Computed values

4H-SiC in P6₃mc, Cu_C, 4H structure, k site of the C sublattice, charge state 0, 2S = 3, n_def = 1e20 cm⁻³ by PBEsol (partly with r2SCAN force constants) + T-matrix and Boltzmann transport (remark: the same calculation in r2SCAN missed its lab check; leaves out scattering by the defect's spin or reorientation; from a small supercell, whose images affect the defect strongly) → defect contribution to the mean phonon scattering rate at 2 THz 0.98 ns⁻¹, defect contribution to the mean phonon scattering rate at 3 THz 19 ns⁻¹, defect contribution to the mean phonon scattering rate at 4 THz 570 ns⁻¹, defect contribution to the mean phonon scattering rate at 6 THz 58 ns⁻¹, defect contribution to the mean phonon scattering rate at 8 THz 120 ns⁻¹, defect contribution to the mean phonon scattering rate at 12 THz 120 ns⁻¹